DFT results

At the HSE06 level, W4Nb3 (space group I4/mmm) shows a lowest optical phonon at the zone centre (negative if imaginary) of 63.00 cm⁻¹.

According to LC-ωPBE, ZrRu2Si (space group Fm-3m) has a calculated band gap of 5.11 eV.